Simulation summary

At the r²SCAN level, YAlGe (P6̄2m) shows a DOS within ~0.2 eV of EF of 0.314 states/eV per atom.

At the MS1 level, TiCoAl (I4mm) (-1.5% uniaxial deformation along [001]) shows a DOS within ~0.2 eV of EF of 0.953 states/eV per atom, a mean carrier speed at the Fermi energy of 2.078 10⁵ m/s, a strain energy of 0.929 meV/atom and a stress along the uniaxial loading direction (positive for tension) of -1.416 GPa.

At the HISS level, Cd4SnSe5 (I4/mmm) (-2% uniaxial strain along [110]) shows a DOS within ~0.2 eV of EF of 0.086 states/eV per atom, a strain energy of 3.360 meV/atom and a stress along the uniaxial loading direction (positive for tension) of -2.240 GPa.

According to LDA, strontium thioaluminate (I422) (+1.6% biaxial strain in (110), no Poisson relaxation) has a strain energy of 3.978 meV/atom and a mean biaxial stress (tension positive) of 1.851 GPa.

At the AM05 level, Al₅NAsP₂Sb (Cm) (remark: doubtful: it includes the strain energy of another functional's geometry) shows an alloy formation enthalpy from the Cm parent compounds Al₅NAs₃Sb and Al₅NP₃Sb of 5.570 meV/atom.

At the BEEF-vdW level, Ge₂SSe₂Te (P3m1) (remark: doubtful: it relaxed to a cell whose proportions differ from the given one's by over 8%) shows a formation enthalpy of -0.05 eV atom⁻¹.

According to HISS, anti-CdI2-type dititanium oxide (P3̄m1) (-2% uniaxial deformation along [11̄00]) has a wavenumber of the lowest-lying optical phonon at the Brillouin zone centre (negative if imaginary) of 197.7 cm⁻¹.

According to HSE, BaCaAs₂ (P6̄m2) (-2% uniaxial deformation along [11̄00]) has a computed energy band gap of 0.44 eV.

According to r²SCAN, Ba₂CuAu (P6₃/mmc) (+1.5% uniaxial deformation along [11̄00]) (remark: without LO-TO splitting) has a highest-frequency Γ mode without LO–TO splitting of 131 cm⁻¹.

At the GGA-PBEsol level, Mg₂HgZn₂Se₅ (I4̄m2) (at a pressure of 0.5 GPa) shows a wavenumber of the lowest-lying optical phonon at the Brillouin zone centre (negative if imaginary) of 27.32 cm⁻¹.

At the HSE level, Zn₄HgO₅ (I4/m) (remark: doubtful) shows a computed energy band gap of 0.85 eV.

At the r²SCAN+rVV10 level, Co₄HfZrSi₄ (Cmmm) shows a V/N of 13.1 Å³/atom.

At the GGA-PBEsol level, In₃GaN₃Sb (Pmm2) shows a wavenumber of the lowest-lying optical phonon at the Brillouin zone centre (negative if imaginary) of 53.27 cm⁻¹.

At the TM level, Co₂FeSn (P4/mmm) shows a V/N of 13.0 Å³/atom.

At the r²SCAN+D3(BJ) level, Ta₂CN (P3m1) shows a V/N of 13.4 Å³/atom.

According to optB86b-vdW, TaVN₂ (Pmma) has a formation enthalpy of -1.17 eV atom⁻¹.